A (111) slab of monoclinic CaGa2O4 was studied in DFT (r2SCAN), where its γ_surf equals 1.26 J/m2.